According to DFT (PBEsol), Pd3NiRu4P4 (P-43m) (remark: doubtful) has an electronic density of states near the Fermi level (within about 0.4 eV) of 0.509 states/eV per atom.

According to HSE06 hybrid DFT, WSe3 (Imma) has an electronic density of states near the Fermi level (within about 0.4 eV) of 0.431 states/eV per atom and a highest phonon frequency at q = 0 for the cell used in the calculation of 300.6 cm-1.

At the rVV10 level, PtSSe (P3m1) shows an electronic density of states near the Fermi level (within about 0.4 eV) of 0.223 states/eV per atom.

According to r2SCAN meta-GGA, GaZr3N (Cmcm) has an electronic density of states near the Fermi level (within about 0.4 eV) of 0.543 states/eV per atom.